rearranged form of bare monoclinic HfO2(001), then modified (O replaced by 2 Cl: 2.8 per nm²), recoil ejection of HfCl from the surface, kick along the outward normal to the group HfCl as a whole with ligands that it shared with its neighbours, which has 4 Hf-O, 1 Hf-Cl and 1 Cl-Hf bonds to the surface and whose Hf lies 3.39 Å below the highest atom, 1.06 nm² cell at 0 K, one trajectory after a recoil of 17.78 eV, the departing fragment being the kicked atoms with any ligands that hung on them, less any that have broken away by r²SCAN molecular dynamics (remark: may be off, as the trajectory didn't conserve energy well) -> perpendicular kinetic energy of the ejecting fragment, t = 14.46 fs 15.28 eV, perpendicular kinetic energy of the ejecting fragment, t = 27.07 fs 11.90 eV, perpendicular kinetic energy of the ejecting fragment, t = 44.39 fs 8.51 eV, perpendicular kinetic energy of the ejecting fragment, t = 65.39 fs 6.23 eV, perpendicular kinetic energy of the ejecting fragment, t = 86.39 fs 4.61 eV, perpendicular kinetic energy of the ejecting fragment, t = 112.9 fs 3.40 eV